Computed values

Task: estimate the HSE06 hybrid DFT result for arsenic at the molybdenum position in MoP (molybdenum monophosphide) (space group P3m1, No. 156) (sublattice concentration 1/18).
Answer: N(E) within ~0.4 eV of EF 0.308 states/eV per atom

Task: estimate the r2SCAN meta-GGA result for the (110) surface of Y3Ag2Al (space group P4/mmm) (7.5 Å film).
Answer: N(E) within ~0.2 eV of EF 1.022 states/eV per atom

Q: What does r2SCAN meta-GGA give for a (100) slab of GdFeO3-type YVO3 (11.2 Å thin film)?
A: The magnetic moment is 0.4 μB per atom.

Q: What does DFT (PBEsol) give for NpNi2Si2 (space group I4/mmm, No. 139)?
A: The unit-cell edge length a is 3.868 Å and the length of lattice vector c is 9.618 Å.
In the lab, it shows a = 3.935, c = 9.466 Å (ThCr2Si2 type).